Computed values

MACE-MPA-0 (machine-learned potential) predicts that Pb₄Zn₃SnSe₄Te₄ (C2/m, No. 12) has a shear modulus (VRH average) of 16.13 GPa, a Young's modulus E in the Hill approximation of 40.18 GPa, a highest phonon frequency at q = 0 for the cell used in the calculation of 220.1 cm-1, an isotropic Poisson ratio (VRH) of 0.245, a polycrystalline longitudinal sound velocity of 2.611 km s⁻¹ and a polycrystalline transverse sound velocity of 1.517 km s⁻¹.
PBEsol gives the (100) surface of BaCuSnSb (Cmcm) (11.8 Å film) a calculated bandgap energy of 0.0 eV.
HSE06 predicts that lead on the nickel site (Pb_Ni) in HfNi₂Si₂ (I4/mmm, No. 139) (Pb doping level: 10%) has an electronic density of states near the Fermi level (within about 0.4 eV) of 0.270 states/eV per atom.
HSE06 gives tantalum on the chromium site (Ta_Cr) (site 3 of 3) in Ba₅Cr₅O₁₄ (P3̄m1, No. 164) (site fraction 1/5) (remark: not the ground state) a largest single-site spin moment (m_max) of 2.834 Bohr magnetons.
r²SCAN+SOC gives the (101) surface of LuPb2 (I4/mmm) (10.9 Å film) (remark: doubtful) an electronic density of states near the Fermi level (within about 0.2 eV) of 0.832 states/eV per atom.
MS-B86bl gives the (11-20) surface of In2PAs (P-6m2) (7.7 Å film) (remark: doubtful: it includes the strain energy of another functional's geometry) a surface formation energy of 0.3 J m⁻².
HSE06 predicts that Pt substituting for V in ZnV2O4 (Fd-3m) (1 in 8) (remark: not the ground state) has an electronic density of states near the Fermi level (within about 0.4 eV) of 0.000 states/eV per atom, a total spin magnetic moment of the cell of 13 Bohr magnetons and a largest single-site spin moment (m_max) of 1.665 Bohr magnetons.
optPBE-vdW gives a (112̄0)-oriented surface of KLuO₂ (P6₃/mmc, No. 194) (t_film = 6.7 Å) a valence band maximum below the vacuum level of 3.3 eV.
r2SCAN gives Ti₆Ni₃AgAl₂ (I4mm, No. 107) a density ρ of 5.827 g/cc, a ⟨d_NN⟩ of 2.637 Å, a unit-cell parameter a of 4.017 Å, a cell length c of 22.08 Å, a mean separation ⟨d⟩ between nickel and its 13 closest neighbors of 2.766 Å and a mean separation ⟨d⟩ between silver and its 13 closest neighbors of 2.840 Å.
r²SCAN+rVV10 predicts that Bi substituting for Pb in K2PbO3 (Cmc21) (1 in 6) has a total spin magnetic moment of the cell of 1 Bohr magnetons and a largest single-site spin moment (m_max) of 0.202 Bohr magnetons.
r²SCAN+SOC gives a neutral zirconium vacancy (V_Zr) (site 4 of 4) in Zr₇C₂N₅ (C2/m, No. 12) (42 atoms/cell) an electronic density of states near the Fermi level (within about 0.4 eV) of 0.219 states/eV per atom.
PBEsol predicts that lead on the gallium site (Pb_Ga) in CsCl-type CoGa (site fraction 1/16) has an electronic density of states near the Fermi level (within about 0.4 eV) of 0.616 states/eV per atom, a spin polarization near E_F of 11.51 %, a total spin magnetic moment of the cell of 3.011 Bohr magnetons and a largest single-site spin moment (m_max) of 0.243 Bohr magnetons.
HSE12s+SOC gives neutral tellurium on the selenium site (Te_Se) (site 2 of 2) in a sheet of ReSeTe (36 atoms/cell) (remark: doubtful) an electron affinity (EA) of 3.8 eV.
PBEsol predicts that a neutral palladium vacancy (V_Pd) (site 2 of 2) in PtPd₄Cu₃ (Pmma, No. 51) (32-site supercell, all Δμ = 0 relative to the elemental phases) has an E_form of 1.6 eV.
PBEsol gives Rb₂PdBr₂ClI (Amm2, No. 38) a m_e* of 0.80 mₑ.
PBEsol+DMFT predicts that half-Heusler ZrNiGe (F-43m) has a largest paramagnetic-state d-shell local moment at long times of 0.000 Bohr magnetons and a largest instantaneous d-shell magnetic moment of 1.016 Bohr magnetons.